Simulation summary

Calculations on a (11-20)-oriented Zr4CuC2N surface [No. 166] (thickness t = 6.6 Å) with PBEsol yield a computed E_gap of 0.0 eV.